Calculated properties

| Crystal | Space group | Case | Functional | Remark | Result |
|---|---|---|---|---|---|
| Y₃PdZn₃Ge₂ | P31m | neutral vacancy on the yttrium sublattice (V_Y), 54-atom cell | mBEEF | - | D(E) averaged from about 0.4 eV below to about 0.4 eV above E_F 0.388 states/eV per atom |
| SiBi₃S₆ | Cmc2₁ | gallium-on-silicon substitution (Ga_Si), 1 in 4 | rVV10 | - | D(E) averaged from about 0.4 eV below to about 0.4 eV above E_F 0.315 states/eV per atom |
| Ti₂Co₃Ga | P-3m1 | - | DFT-PBEsol | - | D(E) averaged from about 0.4 eV below to about 0.4 eV above E_F 0.686 states/eV per atom; spin polarization ratio near the Fermi energy 29.74 %; G_Hill 91.62 GPa; E_VRH 237.7 GPa; stiffness matrix element C11 328.9 GPa; stiffness matrix element C12 136.2 GPa |
| PdAgCu₄Sn₂ | Pm | neutral tin-on-palladium antisite (Sn_Pd), 32-atom cell | DFT (r2SCAN) | - | D(E) averaged from about 0.4 eV below to about 0.4 eV above E_F 0.267 states/eV per atom |
| CaAu₂ | Imma | neutral vacancy on the calcium sublattice (V_Ca), 24-atom cell | HSEsol | - | D(E) averaged from about 0.4 eV below to about 0.4 eV above E_F 0.263 states/eV per atom |
| LaY₃Pd₁₂ | P4/mmm | neutral palladium interstitial (Pdᵢ), 32-atom cell | mBEEF | - | D(E) averaged from about 0.4 eV below to about 0.4 eV above E_F 0.453 states/eV per atom |
| Sc₄IrRh₃Pt₄Zn₄ | P-43m | - | DFT-PBEsol | - | D(E) averaged from about 0.4 eV below to about 0.4 eV above E_F 0.409 states/eV per atom; ScRhPtZn–ScIrPtZn mixing energy (F-43m endmembers as reference) -0.218 meV/atom |
| Nb₂MoSe₆ | P-1 | neutral niobium interstitial (Nbᵢ), 36-atom cell | DFT (r2SCAN) | - | D(E) averaged from about 0.4 eV below to about 0.4 eV above E_F 0.333 states/eV per atom |
| RuCuZn₂ | C2/m | - | DFT (r2SCAN) | - | D(E) averaged from about 0.4 eV below to about 0.4 eV above E_F 0.529 states/eV per atom |
| Ca2CoPt3Si4 | P-4m2 | neutral Si vacancy (site 1 of 3), 30-atom cell | hybrid DFT (HSE06) | doubtful: the cells may be in different spin or electronic states, so their differences needn't come from the stated change | D(E) averaged from about 0.4 eV below to about 0.4 eV above E_F 0.371 states/eV per atom; spin polarization ratio near the Fermi energy 2.36 %; net magnetic moment of the simulation cell (spin only) 4.957 μ_B; largest local magnetic moment (spin contribution) 1.796 μ_B |
| Ta₂PdSe₆ | C2/m | - | MS-B86bl | - | D(E) averaged from about 0.4 eV below to about 0.4 eV above E_F 0.162 states/eV per atom |
| Y2BiO2 | I4/mmm | Hf substituting for Y, 10% Hf | DFT-PBEsol | - | D(E) averaged from about 0.4 eV below to about 0.4 eV above E_F 0.131 states/eV per atom |
| YAu₂Si₂ | I4/mmm | - | DFT (r2SCAN) | - | D(E) averaged from about 0.4 eV below to about 0.4 eV above E_F 0.234 states/eV per atom |
| ZrTiCoNiGe₂ | Pm | - | r2SCAN+rVV10 | - | D(E) averaged from about 0.4 eV below to about 0.4 eV above E_F 0.664 states/eV per atom; Zr₂CoNiGe₂–Ti₂CoNiGe₂ mixing energy (Pmc21 endmembers as reference) 16.73 meV/atom |
| Ba₃Ga₂Al₃ | P6₃/mmc | - | r2SCAN+SOC | - | D(E) averaged from about 0.4 eV below to about 0.4 eV above E_F 0.405 states/eV per atom |
| FeB₄ | Pnnm | nickel-on-iron substitution (Ni_Fe), 1 in 8 | hybrid DFT (HSE06) | - | D(E) averaged from about 0.4 eV below to about 0.4 eV above E_F 0.143 states/eV per atom |
| TiRu₂Pt₂Al₃ | P4mm | - | r2SCAN-L | - | D(E) averaged from about 0.4 eV below to about 0.4 eV above E_F 0.344 states/eV per atom |
| Ti₂Ag | I4/mmm | copper-on-titanium substitution (Cu_Ti), 1 in 18 | HISS | - | D(E) averaged from about 0.4 eV below to about 0.4 eV above E_F 0.403 states/eV per atom |
| Mo4C3Si | Pmm2 | - | hybrid DFT (HSE06) | - | D(E) averaged from about 0.4 eV below to about 0.4 eV above E_F 0.276 states/eV per atom |
| Ti₃PtC₂ | P6₃/mmc | neutral vacancy on the platinum sublattice (V_Pt), 48-atom cell | hybrid DFT (HSE06) | - | D(E) averaged from about 0.4 eV below to about 0.4 eV above E_F 0.426 states/eV per atom |
| HfBi₂ | P4/nmm | - | hybrid DFT (HSE06) | doubtful | D(E) averaged from about 0.4 eV below to about 0.4 eV above E_F 0.294 states/eV per atom |
| CaCu₂Al | R-3m | neutral hydrogen at an interstitial site (Hᵢ), 32-atom cell | DFT (r2SCAN) | - | D(E) averaged from about 0.4 eV below to about 0.4 eV above E_F 0.395 states/eV per atom |
| Y₂Ir₃GaSi₄ | P-4m2 | cadmium-on-gallium substitution (Cd_Ga), 1 in 4 | DFT (r2SCAN) | - | D(E) averaged from about 0.4 eV below to about 0.4 eV above E_F 0.430 states/eV per atom |
| MgScAu₄Al₂ | R-3m | - | WC | - | D(E) averaged from about 0.4 eV below to about 0.4 eV above E_F 0.389 states/eV per atom |